Calculated properties

DD-PBE0 on HSE06 geometries run on elemental silicon, point defect Mg_Si, charge -1, spin 1/2, about C3v symmetry, nucleus: Si with 3 Si at 2.32 to 2.33 Å and 1 Mg at 2.66 Å, with the most spin (remark: the isotropic part lacks core polarization) finished: Si-29 contact hyperfine constant = -73.5 MHz, ²⁹Si anisotropic hyperfine parameter b (with A∥ = a + 2b) = -43.6 MHz